Simulation summary

interfacial Mn at coincident Ru(0001)/TaN(0001) (WC type, N-terminated) (Ru replaced by a solute atom 1.0 Å from the interface, coverage one solute per 1.01 nm², 16 and 13 surface cells matched, relative rotation 13.9°, TaN strained 2.2% and 2.2%) was studied in r2SCAN (remark: not checked against measurements; an idealized interface, with no sites tried inside the TaN), where its dopant or impurity segregation energy, bulk Ru substitutional site as zero (negative if trapped) equals -0.60 eV.
Pd at the (20-21)[1-210] symmetric tilt grain boundary of hcp Ru (solute swapped for a Ru atom 2.2 Å from the plane of the boundary, one per 0.72 nm² of boundary area) was studied in r2SCAN (remark: this method missed its lab check), where its dopant or impurity segregation energy, bulk Ru substitutional site as zero (negative if trapped) equals -0.14 eV.
Within r2SCAN, F at the coincidence interface of Ru(0001) with TiN(001) (one solute atom per 1.01 nm², matched at 16:11 surface cells, rotated by 4.3°, TiN strained by 3.1% and -0.2%) (remark: not checked against measurements; an idealized interface, with no sites tried inside the TiN) is found to have an E_seg,min (from a bulk Ru substitutional site, negative if bound) of -3.63 eV.